DFT results

Q: What does r²SCAN+rVV10 give for Mn2HfSe4 in P2/c, No. 13?
A: The formation energy is -1.16 eV per atom.

Q: What does DFT-r2SCAN give for MnNiRhAl2 in I4mm?
A: The formation energy is -0.67 eV per atom.

Q: What does r²SCAN+rVV10 give for Cu2Sn3SiN4 in Pm, No. 6?
A: The formation energy is -0.16 eV per atom.

Q: What does DFT-r2SCAN give for Sr4CuO5 in I-4?
A: The formation energy is -2.53 eV per atom.

Q: What does r²SCAN+U give for cobalt trifluoride in Cmmm, No. 65?
A: The formation energy is -2.10 eV per atom.
When CoF3 (R-3c) is measured, the formation enthalpy is -790 kJ/mol (298 K).

Task: estimate the DFT-r2SCAN result for HfMo3O6 in P2/m, No. 10.
Answer: formation energy -2.31 eV per atom

Task: estimate the r²SCAN+rVV10 result for In2BiSb in P2/m.
Answer: formation energy -0.04 eV per atom

Task: estimate the DFT-r2SCAN result for CoNi3Be4 in R3, No. 146.
Answer: formation energy -0.20 eV per atom

Task: estimate the DFT-r2SCAN result for Fe6Ir2GaGe3 in I-4m2, No. 119.
Answer: formation energy -0.07 eV per atom

Task: estimate the HSEsol result for NaMgSb in P4/nmm, No. 129.
Answer: formation energy -0.62 eV per atom

Q: What does r²SCAN+rVV10 give for Ag3ZrNbS5 in Cm, No. 8?
A: The formation energy is -0.85 eV per atom.

Q: What does r²SCAN+U give for Mn3F8 in Cmmm, No. 65?
A: The formation energy is -2.81 eV per atom.

Q: What does r²SCAN+U+rVV10 give for CoWO3(SeO4) in Pbcm, No. 57?
A: The formation energy is -1.41 eV per atom.

Q: What does r²SCAN+U+rVV10 give for FeZrF7 in P-1, No. 2?
A: The formation energy is -3.41 eV per atom.

Task: estimate the DFT-r2SCAN result for KBa3Ir2NbO12 in R3m, No. 160.
Answer: formation energy -2.14 eV per atom

Q: What does r²SCAN+rVV10 give for Sc2CF2 in P-3m1, No. 164?
A: The formation energy is -2.74 eV per atom.